Simulation summary

r2SCAN ΔSCF gives a Ga atom (with a share of the trapped electrons; neighbours O at 1.87, 1.93, 1.97 and 2.28 Å; nearest metal Ga at 2.51 Å; 1.59 Å from the defect) at an O vacancy (charge 0; the missing O was bonded to 1 In and 2 Ga; nearest metals Ga at 1.6 Å, Ga at 1.8 Å, In at 2.3 Å, Zn at 2.9 Å and Zn at 3.0 Å) in amorphous InGaZnO4 (remark: not checked against measurements; a learned potential made the glass) a Ga 2p BE shift vs. mean Ga BE of the defect-free film of -0.39 eV.